Simulation summary

[r²SCAN+rVV10] clean (0001) facet of Ru, TiBr4 adsorbed on a full inhibitor layer of aniline (bound by aniline → C6H6N* + ½ H2; 1.9 per nm²), 1.57 nm² cell: shortest Br–Ru distance between the molecule and the surface (Br in the molecule, Ru in the surface) = 2.60 angstrom, minimum interatomic distance between Ti of the adsorbed molecule and N of the inhibitor layer = 2.15 angstrom, vertical position of the precursor's Ti atom relative to the topmost non-hydrogen atom of the unperturbed layer, positive above = 1.9 angstrom, Bader net charge of the adsorbate = -0.28 e